Computed values

DFT-HSE06 predicts that LiCs2SbBr6 [Amm2, No. 38] (applied [001]–[100] shear of +0.75%) has a theoretical minimum direct energy gap of 0.934 eV.
DFT-HSE06 gives HfSnSi2O8 [Pmmm, No. 47] a theoretical minimum direct energy gap of 3.463 eV.